Simulation summary

Ta5C3N3 [Cmcm], (001) surface | r2SCAN | work function 3.84 eV
NaTa2Sb [P4/nmm] | r2SCAN+rVV10 | bulk modulus 48 GPa
MgScGaO4 [P2/m], (001) surface | r2SCAN | ionization potential 7.12 eV
ReAs2 [P63/mmc] | r2SCAN | magnetic moment 0.00 μB/atom
GaTaW8Se3S15 [P-3m1, #164] | r2SCAN | shear modulus 26 GPa | Young's modulus 62 GPa
Ni3Si [P63/mmc, #194] | r2SCAN | magnetic moment 0.00 μB/atom
Ag2BiO4 [I41/a, #88] | r2SCAN | energy above competing phases 9 meV/atom
SnV2I6 [P-3m1, #164] | r2SCAN+rVV10 | density 5.23 g/cm³ | energy above competing phases 21 meV/atom | cohesive energy 3.17 eV/atom
Na6WSiS8 (100) surface [I-4, #82] | r2SCAN | surface energy 0.29 J/m2
Na2CdSiSe4 [Pc, #7] | r2SCAN | density 3.68 g/cm³ | energy above competing phases 28 meV/atom | cohesive energy 3.18 eV/atom
Sr5ZrNb3Te6 [I4/mmm] | PBEsol | shear modulus 24 GPa | Young's modulus 61 GPa
Mg2SnSiAs4 [I-4, #82] | DD-r2SCANH with spin-orbit coupling | excess of the least direct gap over the band gap by DD-r2SCANH 0.00 eV
SrNiSi [P213], (110) surface, slab: large | r2SCAN | adsorption energy of H by r2SCAN -0.82 eV | adsorption energy of N by r2SCAN -0.71 eV | adsorption energy of H less that of N by r2SCAN -0.11 eV
La3Al5O12 [Ia-3d] | HSE06 | volume 11.9 Å³/atom
LiCuZnSiS4 [Pc] | r2SCAN | density 3.27 g/cm³ | energy above competing phases 8 meV/atom | cohesive energy 3.85 eV/atom
RbScI3 [P63/mmc, #194] | HSE06 | calculated least direct gap 1.60 eV